{"formula": "LuTaO4", "sg": "P2/c", "case": "-1.5% biaxial strain in the (001) plane", "xc": "PBE", "longest distance from Lu to its first shell of neighbours [Å]": 2.272, "strain normal to the (001) plane [%]": 0.970}